DFT results

AlMe2Cl adsorbed on α-quartz SiO2(0001) with 9.7 F per nm² (coverage 0.70 per nm², reacted: split into AlCH3FCl (with F from the surface, on F) and CH3 (on Si), 1 Al-C bond opened) was studied in ωB97M-V//r²SCAN+rVV10 (remark: not checked against measurements; counts from the monomer, though the vapour can be largely dimers; other products may be lower), where its reactive adsorption energy from the gas (negative if exothermic) equals -1.31 eV.
Within HSE06-D3//r²SCAN+rVV10, SiMe2Cl2 adsorbed on bare Si(100), with buckled dimers (p(2×2)) (coverage 0.85 per nm², reacted: split into SiC2H6Cl (on Si) and Cl (on Si), 1 Si-Cl bond opened) (remark: the same calculation in r2SCAN+rVV10 missed its lab check; other products may be lower) is found to have a reactive adsorption energy from the gas (negative if exothermic) of -2.63 eV.